Calculated properties

## a-SiCN:H with 21 at.% H (modeled as Si46N32C26H28), reaction Si-H + HBr → Si-Br + H2 of one molecule with one Si-H bond, single typical site, bond length 1.49 Å, target Si coordination: 1 H, 1 N, 2 C, leaving H coordination: 1 Si
r²SCAN+rVV10 results
remark: this method missed its lab check on reaction energies; the glass is a bond-switching model; this glass's gap and easiest reactions may be those of defects
ΔG_rxn (25 °C, gas-phase byproduct, each gas at 1 bar): -0.60 eV
ΔG_rxn (400 °C, gas-phase byproduct, each gas at 1 bar): -0.49 eV
ΔG_rxn (900 °C, gas-phase byproduct, each gas at 1 bar): -0.37 eV

## F-decorated V_S near the interface between amorphous HfO2 and monolayer MoS2, at a depth of 1.5 Å in single-layer MoS2 from interface 1
HSE06+D3(BJ) results
remark: one site in one model
total spin magnetic moment (q = -1): 0.00 μB
F–Mo bond length, the shortest bond of the F atom, in charge state -1: 2.115 angstrom
intrinsic atomic orbital charge, F atom, q = -1: -0.52 e

## amorphous InGaZnO4 of low density (4.75 g/cm³), O atom (neighbours Zn at 1.89 Å (which has 3 O), Zn at 1.89 Å (4 O), In at 2.11 Å (4 O); 4.36 Å from the defect) at an O vacancy holding one H (charge 0; as H on metal; the missing O was bonded to 3 In; nearest metals In at 2.2 Å, In at 2.3 Å, In at 2.4 Å, Zn at 3.2 Å and In at 3.7 Å)
LAK on r²SCAN geometries results
remark: not checked against measurements; a learned potential made the glass; it may ionize in a larger cell; this form is never the stable one in HSE06
¹⁷O isotropic hyperfine coupling constant: -34.6 MHz
principal value of A(¹⁷O) with the smallest magnitude: -27.7 MHz
¹⁷O hyperfine principal value (intermediate in magnitude): -28.2 MHz
¹⁷O hyperfine principal value (largest in magnitude): -48.0 MHz

## rock salt AlN with Li on 12.5% of the cation sites and Hf on 25% of the cation sites, stress-free, one quasi-random Al30Hf12Li6N48 cell
DFT-PBEsol results
remark: not checked against measurements
cell length a: 4.235 angstrom

## gaseous Co(CO)2(NO)(NCMe)⁻, doublet, in loosely held pieces, anion of: (acetonitrile)dicarbonyl(nitrosyl)cobalt
ωB97X-D3(BJ) results
shortest Co–C distance: 1.766 angstrom
shortest Co–N distance: 1.707 angstrom

## the gas-phase addition CrO2Cl2 + BCl3 → CrO(BCl2O)Cl3
r²SCAN-D4//ωB97X-D3(BJ) results
remark: not checked against measurements; part of the path wasn't followed, so the barrier may be higher
singlet TS enthalpy at 298 K with respect to the isolated reactants (step 1 of 2): 39.0 kJ mol⁻¹

## wurtzite AlN (P63mc), Be on Al's site next to interstitial H, charge -1, spin 1/2, about Cs symmetry, nucleus: Al with 4 N at 1.90 to 1.92 Å and 1 H at 2.05 Å, 2.05 Å from the atom with the most spin
hybrid DFT (HSE06) results
remark: this charge is never the stable one; the isotropic part lacks core polarization
²⁷Al Fermi contact coupling A_iso: -13.0 MHz
b(²⁷Al) = (A_∥ − A_iso)/2: 1.62 MHz

## hexafluoroacetylacetone (enol) adsorbed on aminated monoclinic HfO2(001), with 3.8 bridging NH2 and 3.8 bridging OH per nm², coverage 0.95 per nm², reacted: split into C5HO2F6 (on Hf) and H (on O), 1 O-H bond opened
HSE06-D3//r²SCAN+rVV10 results
remark: not checked against measurements; the surface is metastable, as it has a lower form; other products may be lower
reactive adsorption energy from the gas (negative if exothermic): -1.48 eV

## H2O2 adsorbed on the clean Cu2O(111) surface, coverage 0.81 per nm², reacted: split into 2 × OH (on Cu), 1 O-O bond opened
ωB97M-V//r²SCAN+rVV10 results
remark: other products may be lower
reactive adsorption energy from the gas (negative if exothermic): -2.87 eV

## SiH3CH3* dissociation to SiH2CH3* + H* on the (10-12) face of Si-terminated TaSi2 carrying 7.9 CH3 per nm², 1.53 nm² of surface per periodic cell
harmonic transition-state theory on optB88-vdW//rev-vdW-DF2 results
remark: the same calculation in rev-vdW-DF2 missed its lab check on clean surfaces' barriers; the surface itself rearranges; the layer rearranges into a higher form than its reference, and a lower one may exist; an adsorbed state may be short-lived; the layer has a lower arrangement that the search missed; counts from the reactant's rearranged layer; the top may be too high, as its layer is in a higher form than the reactant's; only an estimate, as no saddle converged
common logarithm of the rate constant of the back reaction in s⁻¹ per site, at 300 °C and unit coverages: 7.0

## amorphous Ga-Zn oxide (Ga:Zn = 5:1), Ga atom (bonded to 4 O; 3.96 Å from the defect) at an O vacancy (charge 0; the missing O was bonded to 3 Ga; nearest metals Ga at 1.4 Å, Ga at 1.6 Å, Ga at 2.0 Å, Ga at 2.8 Å and Zn at 3.1 Å)
DFT (r2SCAN) results
remark: not checked against measurements; a learned potential made the glass; with the core hole its sign may differ
Ga 1s binding energy shift in the initial-state approximation, relative to the Ga mean in the pristine film: 0.25 eV
initial-state Ga 1s core-level binding energy shift relative to the same atom in the defect-free structure: 0.03 eV

## IrAl (Pm-3m), randomly placed Ti atoms on Al sites, 2.8 per 100 lattice sites, or 6% of the Al sites
DFT-PBEsol results
rms displacement u_rms of atoms from their lattice sites: 0.01 angstrom
max. principal strain vs. ideal crystal of equal volume, any cell, ±2 % points: 0.1 %

## Cl-covered Ge(110), neutral Al atom on Ge's site, 1.36 nm² cell
rev-vdW-DF2//r²SCAN+rVV10 results
remark: r2SCAN+rVV10 missed its lab check; includes a rearrangement of the surface; includes the strain of a crowded layer
segregation energy, sixth atomic layer to topmost atomic layer, Cl on the receiving site released to the gas as ½ Cl2 (negative if segregation is favoured): 0.65 eV

## Al adatom on Hf(0001)
transition-state theory on RPBE with PBEsol's prefactor results
remark: the same calculation in r2SCAN+rVV10 missed its lab check on barriers; the slab's magnetism may be an artefact
per-path rate constant for hopping in the lowest-barrier direction at 25 °C: 1.9e+09 s⁻¹
per-path rate constant for hopping in the lowest-barrier direction at 100 °C: 9e+09 s⁻¹
per-path rate constant for hopping in the lowest-barrier direction at 250 °C: 5.4e+10 s⁻¹
per-path rate constant for hopping in the lowest-barrier direction at 400 °C: 1.4e+11 s⁻¹

## reaction Ni(Me-amd)2* → Ni(Me-amd)* + Me-amd* on Ni/Si-terminated NiSi(111) precovered with 5.2 Cl per nm², 1.54 nm² cell, Me-amd: N,N'-dimethylacetamidinate
harmonic transition-state theory on r²SCAN+rVV10//rev-vdW-DF2 results
remark: the same calculation in rev-vdW-DF2 missed its lab check on clean surfaces' barriers; the saddle has no imaginary mode on a rigid slab; the surface itself rearranges; the layer rearranges into a higher form than its reference, and a lower one may exist; the search may have missed a lower arrangement of the layer; may be too fast, as any rise to the separated fragments isn't counted
log10 of the reactive sticking coefficient at 300 °C, neglecting site blocking by the layer: 0.0

## surface reaction Pt(acac)2(ads) + O(ads) → Pt(CH3C(O)CHC(CH2)O)(acac)(ads) + OH(ads) on Pt(111), acac: acetylacetonate
harmonic transition-state theory on RPBE//rev-vdW-DF2 results
remark: the barrier may be too low, as DFT didn't follow the whole path
log10 of the forward reaction rate per site in s⁻¹ at unit coverages and 200 °C: 3.7
log10 of the forward reaction rate per site in s⁻¹ at unit coverages and 300 °C: 5.2
log10 of the forward reaction rate per site in s⁻¹ at unit coverages and 400 °C: 6.2
common logarithm of the rate constant of the back reaction in s⁻¹ per site, at 300 °C and unit coverages: 5.8

## reaction Ru(CH2CHCHCH2)(PhEt)* → Ru(cyclo[C(CHCH3)CHCHCHCHCH])(CH2CHCHCH2)* + H* on Ru(0001) precovered with 7.5 H per nm², 1.59 nm² cell, PhEt: ethylbenzene
RPBE//rev-vdW-DF2 results
remark: a bond is so stretched that an adsorbate may be little more than its pieces
intrinsic activation energy of the surface step, from the adsorbed reactant: 0.68 eV

## single Ag adatom at a square-microfacet (A-type) step on the Zn(0001) surface
DFT-PBEsol results
remark: the same calculation in r2SCAN+rVV10 missed its lab check on metal adatoms
adatom binding energy at the foot of the step, relative to the free atom (negative if bound): -2.833 eV

## the reaction Ni(CO)4* → Ni(CO)3* + CO* on Ni-terminated δ-Ni2Si(100) (axes b < a < c) precovered with 22.9 Ni per nm², 1.05 nm² cell
optB88-vdW//rev-vdW-DF2 results
remark: the same calculation in rev-vdW-DF2 missed its lab check on clean surfaces' barriers
transition-state energy relative to the gas-phase reactant: -2.86 eV

## tantalum heminitride (P-31m), lanthanum diffusion by exchange with a vacancy, substituting for Ta, as a complex with a vacant Ta site
PBEsol on r²SCAN geometries results
remark: the same calculation in r2SCAN missed its lab check
activation energy for diffusion with a frozen-in vacancy concentration: 3.33 eV

## attack of HF2⁻, accompanied by NH4⁺, that cleaves the Si–Ge bond of Si(GeH3)2(OH)-GeH3 (a molecular model of SiGe) in water, with 3 extra water molecules treated explicitly, 1 mol L⁻¹ preassembled etchant, via an associative pathway
ωB97M-V/SMD//B3LYP-D4 results
remark: this method missed its lab check; ωB97M-V's barriers for Ge and SiGe are far above those from measured etch rates
Gibbs free energy of activation ΔG‡ at 25 °C for the greatest climb from the reactants or any previously reached minimum: 59.5 kJ mol⁻¹
common logarithm of the transition-state theory (TST) rate per bond per second with 1 molar pre-associated etchant at 25 °C: 2.4

## C–O bond scission in cyclo[CH(O)CHCHCHCH]* to give C5H5* and O* on Ir(100)
optB88-vdW//rev-vdW-DF2 results
remark: the same calculation in rev-vdW-DF2 missed its lab check
intrinsic activation energy of the surface step, from the adsorbed reactant: 0.60 eV

## cubic scandium(III) oxide, scandium vacancy, Sc site with O coordination number 6 and average bond distance 2.12 Å, supercell moment 0 μB for charge +1, 1 μB for charge 0
HISS results
remark: the spin is unsure; may be a broken-symmetry spin state; such values missed their lab check
Franck–Condon shift d_FC in charge state +1, from the geometry of charge state 0: 1.35 eV
mean number of phonons emitted (Huang–Rhys factor) on relaxing in charge state +1 from the charge 0 geometry: 27
effective vibrational quantum ħΩ at charge +1 along the generalized coordinate Q between charge states +1 and 0: 45 meV
Franck–Condon shift d_FC in charge state 0, from the geometry of charge state +1: 1.44 eV
mean number of phonons emitted (Huang–Rhys factor) on relaxing in charge state 0 from the charge +1 geometry: 27
effective vibrational quantum ħΩ at charge 0 along the generalized coordinate Q between charge states +1 and 0: 49 meV

## decomposition of adsorbed SiH2Cl2 to adsorbed SiH2Cl and adsorbed Cl on silicon-terminated C54 TiSi2(111) with 15.4 preadsorbed fluorine atoms per square nanometer, 1.36 nm² of surface per periodic cell
RPBE//rev-vdW-DF2 results
remark: the layer has a lower arrangement that the search missed; the surface itself rearranges; counts from the reactant's rearranged layer; may include a further rebuilding of the surface; it binds differently on the clean surface; the clean surface's value is doubtful
ΔΔE_TS (covered − clean, each vs. gas phase): 2.48 eV